First-principles data

crystal & symmetry & system & functional & remark & result \\
\hline
alpha-quartz silicon dioxide & - & Ir dopant on a Si site, total magnetization (μB): 0 for q = +1, 1 for q = 0, metastable minimum for q = 0 & r2SCAN meta-GGA & - & mass-weighted lattice relaxation ΔQ between the +1 and 0 charge states 3.87 amu^½ Å; maximum displacement of any atom between the q = +1 and q = 0 geometries 0.32 Å \\
baddeleyite-type hafnia & - & Pd dopant on a Hf site, total magnetization (μB): 1 for q = -1, 0 for q = -2, metastable minimum for q = -1 & DD-r2SCAN & - & mass-weighted lattice relaxation ΔQ between the -1 and -2 charge states 5.55 amu^½ Å; maximum displacement of any atom between the q = -1 and q = -2 geometries 0.46 Å \\
Si (silicon) & - & pair made of a S substitutional and N in an interstitial position, spin magnetic moments of 0 and 1 μB in charge states +1 and 0, respectively & r2SCAN meta-GGA & depends on the cell's size & mass-weighted lattice relaxation ΔQ between the +1 and 0 charge states 0.48 amu^½ Å; maximum displacement of any atom between the q = +1 and q = 0 geometries 0.03 Å \\
monoclinic InGaZnO4 (IGZO) & P2/m & N dopant on an O site, ordered cation arrangement, at the O site with 2 Ga and 2 Zn nearest neighbours, mean distance 1.99 Å, net magnetization 2 μB in charge state +1 and 1 μB in charge state 0, metastable structure in charge state 0 & HISS & one charge is never the lowest (negative U) & mass-weighted lattice relaxation ΔQ between the +1 and 0 charge states 2.49 amu^½ Å; maximum displacement of any atom between the q = +1 and q = 0 geometries 0.15 Å \\
4H-silicon carbide & - & B in an interstitial position, total magnetization (μB): 0 for q = +1, 1 for q = 0, metastable minimum for q = +1 & HISS & one charge is never the lowest (negative U) & mass-weighted lattice relaxation ΔQ between the +1 and 0 charge states 1.03 amu^½ Å; maximum displacement of any atom between the q = +1 and q = 0 geometries 0.19 Å \\
beta-silicon nitride & P6_3/m & vanadium dopant on a Si site, spin magnetic moments of 1 and 2 μB in charge states 0 and -1, respectively & r2SCAN meta-GGA & - & mass-weighted lattice relaxation ΔQ between the 0 and -1 charge states 1.05 amu^½ Å; maximum displacement of any atom between the q = 0 and q = -1 geometries 0.10 Å \\
sapphire (aluminum oxide) & - & Se dopant on an O site, spin magnetic moments of 1 and 0 μB in charge states +5 and +4, respectively & r2SCAN meta-GGA & it has rearranged away from the named sites; an unsure charge correction & mass-weighted lattice relaxation ΔQ between the +5 and +4 charge states 2.46 amu^½ Å; maximum displacement of any atom between the q = +5 and q = +4 geometries 0.23 Å \\
GaN (gallium(III) nitride) & - & B dopant on a Ga site, spin magnetic moments of 1 and 0 μB in charge states +1 and 0, respectively & r2SCAN meta-GGA & one charge would lose its carrier to a band & mass-weighted lattice relaxation ΔQ between the +1 and 0 charge states 3.72 amu^½ Å; maximum displacement of any atom between the q = +1 and q = 0 geometries 0.53 Å \\